formula, system, theory, remark, result
"dried amorphous SiO2, with strained, exposed Si and 1.4 free OH per nm²", "O atom (in C8H11O2Si; bonded to C and Si; one of 2 alike) of reacted SiPh(OMe)3 (split into C8H11O2Si (on O) and CH3O (on Si)), coverage 0.69 per nm²", r2SCAN ΔSCF on r2SCAN+rVV10 geometries, "its lab check passed, but had no case like this; one small patch, and a learned potential made the glass; the surface is metastable, as it has a lower form; other products may be lower", "core-level O 1s binding energy (from the vacuum level of the adsorbate-free surface, calibrated to one measured line) 536.99 eV; core-level O 1s binding-energy shift (relative to the substrate's own line) -1.18 eV; initial-state part of the O 1s shift (relative to the substrate's own line) -1.32 eV; final-state (screening) part of the O 1s shift (relative to the substrate's own line) 0.14 eV"
an interstitial O2 molecule in amorphous InGaZnO4 of low density (5.24 g/cm³), "at a site beside a void where it rests at charge 0 as a triplet O2 molecule, with O bonded to no metal, and O bonded to no metal", HSE06 (relaxed in HSE06), "a learned potential made the glass; not checked against measurements, and a related check on crystals missed; one site in one model", transition level below conduction band (0/-2) 0.39 eV; transition level below conduction band (0/-1) 0.46 eV; transition level below conduction band (-1/-2) 0.31 eV